Computed values

NaScS₂ (R-3m, rhombohedral), (11-20) facet, 5.6 Å film by HSE06 => surface energy 0.92 J m-2
Ba₂GeNAs (P2₁/m, monoclinic), V_As⁰ center, 40-atom cell, from the pure elements by r²SCAN => E_form 2.35 eV
SrAgBi (R-3m, rhombohedral), (11-20) facet, 10.0 Å film by BLYP => electron work function 2.89 eV
MnFeGe (Pmmn) by HSE06 => N(E) within ~0.2 eV of E_F 0.387 states/eV per atom, spin polarisation in the vicinity of the Fermi level -12.28 %, largest on-site spin moment 3.812 Bohr magnetons
Sc₂STe₂ (Cm, monoclinic), freestanding sheet, 1 layer by r2SCAN+D3(BJ) (remark: doubtful) => CBM depth below vacuum 4.94 eV
Sr₂CuO₂ClI (I4mm, tetragonal), V_I⁰ center, 35-atom cell by r²SCAN => N(E) within ~0.4 eV of E_F 0.100 states/eV per atom
AgCu3 (P4/mmm), (110) surface, 3.8 Å film by HSE06 => electron work function 4.48 eV
cubic zirconium nitride, (001) facet, 11.4 Å film by PBEsol => electron work function 2.39 eV; vs experiment: ZrN (Fm-3m): work function 3.9 eV
CsLi₂H₃O₃ (P2₁/m, monoclinic), P_O center (site 2 of 3), 16.7% P by HSE06 => a-axis lattice constant 8.206 Å, unit-cell edge length b 5.283 Å, c 6.725 Å, average distance from the impurity site to its closest neighbour 1.427 Å, per-atom volume change ΔV/V_0 23.55 %
V₂WRh (P4/mmm, tetragonal) by PBEsol => N(E) within ~0.2 eV of E_F 1.029 states/eV per atom, G_H 93.61 GPa, Young's modulus (Voigt–Reuss–Hill average) 250.1 GPa, C11 372.2 GPa, C12 220.5 GPa, C13 176.0 GPa
BiGaO3 (P21/c), (001) surface, 3.8 Å film by HSE06 => avg. NN distance r_NN 1.936 Å, film thickness (nucleus to nucleus) 2.571 Å, minimum nearest-neighbour distance 1.886 Å
Zr₄CoCu₃ (Pmm2, orthorhombic), Zr_Co⁰ center, 32-atom cell, from the pure elements by HSE06 (remark: doubtful: it includes the strain energy of another functional's geometry) => E_form 1.39 eV
IrPt, (001) thin film, about 8 Å thick, with Rh for the outermost Ir by PBEsol => N(E) within ~0.2 eV of E_F 1.347 states/eV per atom
1T-NbSe2 (P-3m1) by r2SCAN-L => N(E) within ~0.4 eV of E_F 0.556 states/eV per atom
MgCdAgInS₄ (Cm, monoclinic) by HSE06 => computed VBM–CBM gap 1.55 eV
hexagonal zinc sulphide by revM11 => computed maximum gap around the Fermi energy 8.683 eV, computed HOMO-LUMO gap 8.683 eV; vs experiment: band gap 3.91 eV (2H, 2 K, gap at Gamma)